DFT results

| formula | case | method | remark | log10 of the net rate per site in s⁻¹ at 150 °C, ignoring competing reactions | log10 of the net rate per site in s⁻¹ at 250 °C, ignoring competing reactions | log10 of the net rate per site in s⁻¹ at 350 °C, ignoring competing reactions |
|---|---|---|---|---|---|---|
| amorphous HfO2 with 6.7 OH per nm² | reaction O-H* + HfCl4 → O-HfCl3* + HCl at a full inhibitor layer of hexafluoroacetylacetone (enol) (bound by Hhfac + OH* → C5HO2F6* + H2O; 2.5 per nm²), less one molecule per cell,, 1.19 nm² cell, gas at 10 Pa | transition-state theory on r²SCAN+rVV10 | not checked against measurements; one patch of a glass that a learned potential made; the reference layer relaxed to a lower form; with estimated vibrations | 2.1 | 4.0 | 4.1 |